Simulation summary

| formula | system | functional | ⁷³Ge quadrupolar coupling constant [MHz] | ∫(ρ↑ − ρ↓) dV over the atom's Voronoi cell [electrons] |
|---|---|---|---|---|
| tetragonal germanium(IV) oxide | cadmium dopant on a germanium site (CdGe), charge -1, spin 1/2, about D2h symmetry, nucleus: Ge with 6 O at 1.85 to 1.91 Å, 3.45 Å from the atom with the most spin, mean of 4 alike | r2SCAN on HSE06 geometries | 11.0 | -0.001 |